DFT results

formula	system	theory	remark	result
bare amorphous HfO2	reaction Ru(EtCp)2 → Ru(EtCp)* + EtCp* (Ru(EtCp)2 = bis(ethylcyclopentadienyl)ruthenium), 1.19 nm² cell, gas at 10 Pa	transition-state theory on ωB97M-V//r²SCAN+rVV10	r2SCAN+rVV10 missed its lab check on sticking probabilities; a lower path may exist; crowded by its periodic images; one patch of a glass that a learned potential made; the product can fall back, so it assumes a further step that takes 1 s	log10 of the net rate per site in s⁻¹, ignoring competing reactions (150 °C) -18.0; log10 of the net rate per site in s⁻¹, ignoring competing reactions (250 °C) -12.1; log10 of the net rate per site in s⁻¹, ignoring competing reactions (350 °C) -9.6; log10 of the net rate per site in s⁻¹, ignoring competing reactions (450 °C) -8.8
clean TiN(100)	reaction [C4H9S]* + TiCl4 → Cl* + [C4H9S]TiCl3* at a full inhibitor layer of butanethiol (bound by BuSH → C4H9S* + ½ H2; 5.6 per nm²), lateral cell area 1.78 nm², under 10 Pa of gas	transition-state theory on optB88-vdW//r²SCAN+rVV10	not checked against measurements; a higher saddle may lie on the way; from a constrained structure, not a true saddle; the reference layer relaxed to a lower form; the top may be a constrained point on the way into the layer; the top of the way in, as none of the reaction's own was located; with estimated vibrations	log10 of the rate constant of the reaction from the adsorbed state in s⁻¹ (250 °C) -15.7